Computed values

rhombohedral RbK2LuBr6 (R3) by r²SCAN (remark: doubtful) -> directional harmonic mean hole mass ⟨1/mh*⟩⁻¹ 7.745 mₑ
HfSi2C3 (P3m1) by rev-vdW-DF2 -> directional harmonic mean hole mass ⟨1/mh*⟩⁻¹ 0.473 mₑ
cubic CsLi2Sb (Fm-3m) by GGA-PBEsol -> directional harmonic mean hole mass ⟨1/mh*⟩⁻¹ 0.202 mₑ
tetragonal Be2MgHgSe4 (I-4) by r²SCAN -> directional harmonic mean hole mass ⟨1/mh*⟩⁻¹ 0.377 mₑ